Computed values

With MGGAC, we obtain for the (10-10) surface of Zr3Ti3GeSi2 (P-62m) (6.1 Å film) a calculated bandgap of 0.00 eV. Calculations on MnPt₂Zr (P4/mmm, tetragonal) with r2SCAN+rVV10 yield a density of electronic states g(E) within roughly 0.4 eV on either side of the Fermi level of 0.536 states/eV per atom, a spin polarization near the Fermi level of -70.34 % and a largest local magnetic moment (spin contribution) of 3.587 μ_B. Calculations on a thin film exposing the (101̄0) face of copper diselenide (t ≈ 10 Å, outermost Se atoms replaced with S) with N12 yield a density of electronic states g(E) within roughly 0.2 eV on either side of the Fermi level of 0.492 states/eV per atom. Calculations on a neutral Te vacancy (site 2 of 3) in Ge5Te6 (C2/m) (33-atom cell) with rVV10 yield a density of electronic states g(E) within roughly 0.4 eV on either side of the Fermi level of 0.358 states/eV per atom. With BEEF-vdW, we obtain for the CoRuScZr(110) surface (F4̄3m, cubic) (4.5 Å thick layer) a density of electronic states g(E) within roughly 0.2 eV on either side of the Fermi level of 0.795 states/eV per atom. Calculations on neutral interstitial carbon (Cᵢ) in CoGe₂NiSc (I4̄m2, tetragonal) (relative to the pure elements, supercell of 25 atoms) with hybrid DFT (HSE06) (remark: doubtful: it includes the strain energy of another functional's geometry) yield a formation energy of 2.27 eV. Calculations on AlVW (P3m1, trigonal) with MACE-MPA-0 (machine-learned potential) (remark: without LO-TO splitting) yield a highest Γ-point phonon frequency of 320 1/cm. Calculations on Ag₃S₂SbSe₂ (P1, triclinic) with DFT (r2SCAN) yield a lattice parameter along the a axis of 5.896 angstrom, a lattice parameter b of 5.966 angstrom, a lattice parameter c of 7.173 angstrom, a mass density of 5.393 g cm⁻³, a mean nearest-neighbour distance of 2.479 angstrom and a mean Sb–neighbor distance (4 nearest neighbors) of 2.460 angstrom. Calculations on substitutional arsenic on the gallium site (As_Ga) in orthorhombic lanthanum gallate (Pnma, orthorhombic) (sublattice concentration 1/8) with PBE0 yield a calculated widest band gap in the vicinity of the Fermi level of 4.756 eV and a calculated E_gap (HOMO-LUMO) of 4.756 eV. In the lab, undoped LaGaO3 (orthorhombic perovskite, Pnma) shows a band gap of 4.4 eV. Calculations on substitutional cadmium on the gallium site (Cd_Ga) in BFe₆Ga₂ (P31m, trigonal) (sublattice concentration 1/6) with r2SCAN+rVV10 yield a density of electronic states g(E) within roughly 0.4 eV on either side of the Fermi level of 0.471 states/eV per atom, a spin polarization near the Fermi level of -54.86 %, a total magnetization of the cell of 45.78 μ_B and a largest local magnetic moment (spin contribution) of 2.800 μ_B. Calculations on LaRuZn (P6̄2m, hexagonal) with DFT (r2SCAN) yield a lattice parameter along the a axis of 7.015 angstrom, a lattice parameter c of 4.227 angstrom, a mass density of 8.443 g cm⁻³, a mean nearest-neighbour distance of 2.773 angstrom and a minimum nearest-neighbour distance of 2.659 angstrom. Calculations on the Ge₅Sn(010) surface (P2₁/m, monoclinic) (8.2 Å thick hydrogen-passivated film) with SevenNet-0 (machine-learned potential) yield a surface energy γ relative to the bulk crystal and gas-phase H₂ of 0.092 J m⁻².